[r2SCAN] Pb8S5Se3 (space group C2/m), C2/m order with 46% unlike pairs: energy measured from that of the Cm ordering with an unlike-pair fraction of 42% = -0.890 meV/atom
[optB86b-vdW] W2MoSe3STe2 (space group P1), P1 order with 46% unlike pairs (remark: doubtful: it includes the strain energy of another functional's geometry): energy measured from that of the Cm ordering with an unlike-pair fraction of 42% = 4.683 meV/atom
[LDA] ordered Si0.75Ge0.25C (space group No. 8), Cm site ordering, fraction of unlike pairs = 38% (remark: doubtful: it includes the strain energy of another functional's geometry): energy measured from that of the Cm ordering with an unlike-pair fraction of 42% = -2.331 meV/atom